Simulation summary

r²SCAN+rVV10 + harmonic transition-state theory on rescaled r²SCAN geometries and vibrations gives oxygen interstitial migration in hexagonal NbB2 in P6/mmm, hexagonal (slowest axis ∥ [001]) (remark: not checked against measurements; the real crystal is probably full of vacancies, unlike this ideal one; most of the impurity would be trapped at vacancies, so a measured diffusivity would be lower) a log₁₀[D(100 °C)/(m² s⁻¹)] of -23.6, a log₁₀[D(400 °C)/(m² s⁻¹)] of -15.8, a log₁₀[D(800 °C)/(m² s⁻¹)] of -12.2, an Arrhenius activation energy Ea of diffusion at 400 °C of 1.29 eV and a base-10 logarithm of the Arrhenius prefactor for diffusion in m²/s at 400 °C of -6.2.